First-principles data

Within PBEsol, the (100) face of manganese platinum silicide (MnPt7Si2) [I4/mmm, #139] (5.9 Å slab) (remark: not the ground state) is found to have a net magnetic moment μ of 0.4 Bohr magnetons per atom.

The (11-20) surface of RhCo2Ni [P3m1] (3.8 Å film) was studied in r²SCAN, where its net magnetic moment μ equals 1.4 Bohr magnetons per atom.

MnBiS2Cl [Pnma] was studied in HSE06 (remark: not the ground state), where its net magnetic moment μ equals 1.0 Bohr magnetons per atom.

Ta2MnRu3 [P4/mmm] was studied in MS-PBEl, where its net magnetic moment μ equals 0.7 Bohr magnetons per atom.

The (110) surface of VCrFeSi [F-43m] (4.0 Å film) was studied in r²SCAN+SOC (remark: doubtful), where its net magnetic moment μ equals 0.7 Bohr magnetons per atom.

Within PBEsol, Cu1 Ga1 Mn1 S2 Se1 [P1, #1] (remark: not the ground state) is found to have a net magnetic moment μ of 0.8 Bohr magnetons per atom.

O6 Si2 V1 [C2/c, #15] was studied in HSE12s, where its net magnetic moment μ equals 0.1 Bohr magnetons per atom.

Within r²SCAN, an intermetallic GdHg(110) slab [Pm-3m, #221] (13.1 Å slab) is found to have a net magnetic moment μ of 3.9 Bohr magnetons per atom.

An ultrathin sheet of cobalt nickel oxide (Co3NiO8) [R-3m, #166] (thickness 1 layer) was studied in r²SCAN, where its net magnetic moment μ equals 0.2 Bohr magnetons per atom.

an intermetallic TaMn5Al4(101) slab [P4/mmm, #123] (11.7 Å slab) was studied in r²SCAN, where its net magnetic moment μ equals 1.5 Bohr magnetons per atom.

Within HSE06, an intermetallic Fe4Co(010) slab [Fmmm, #69] (7.9 Å slab) is found to have a net magnetic moment μ of 2.7 Bohr magnetons per atom.

Within PBEsol, the (110) surface of MnAuAg [I4mm] (11.7 Å film) is found to have a net magnetic moment μ of 1.4 Bohr magnetons per atom.